Crystal & System & Method & Remark & Energy required to remove the H atom to a free neutral atom at fixed defect charge +1 [eV] & Binding energy with respect to atomic H (positive = exothermic binding) at E_F = E_V of amorphous InGaZnO₄ [eV] & Binding energy of H relative to a free H atom (positive if bound), Fermi level at midgap of amorphous InGaZnO₄ [eV] & Binding energy of H relative to a free H atom (positive if bound), Fermi level at the CBM of amorphous InGaZnO₄ [eV] \\
\hline
Si on Al's site with added H near the interface of amorphous Al2O3 on amorphous InGaZnO4 & 0.9 Å into the amorphous Al2O3 from interface 1 & HSE06 hybrid DFT & one site in one model; the passivant doesn't stay bonded at the defect; not checked against measurements & -0.33 & 5.55 & 4.24 & 2.93 \\